formation of the GeF₂⁺/OH⁻ ion pair in electron collisions with free GeF₂(OH) molecules by PBE0-D3(BJ)//ωB97X-D3(BJ) (remark: not checked against measurements) → thermochemical onset at 0 K 11.78 eV
NH₂/NH-terminated amorphous Si₃N₄ (4.3 NH₂/nm², 4.3 NH/nm²), MoO2Cl2 adsorbed on a full inhibitor layer of pinacolborane (bound by HBpin + H* → BC6H12O2* + H2; 1.7 per nm²), cell footprint 1.16 nm² by transition-state theory on rev-vdW-DF2//r²SCAN+rVV10 (remark: not checked against measurements; one patch of a glass that a learned potential made; the slab has a lower form; with estimated vibrations) → log10 of the first-order rate constant for molecular desorption in s⁻¹ at 250 °C 12.5